cesium metatitanate (Cs2TiO3) in Cmcm was studied in r²SCANh, where its formation energy equals -2.62 eV/atom.